Simulation summary

BEEF-vdW gives beta-MoSi2 (P6222) (+1.2% biaxial strain in the (10-10) plane) a lowest q = 0 optical phonon frequency ν_opt (minus sign if imaginary) of 189.3 cm-1.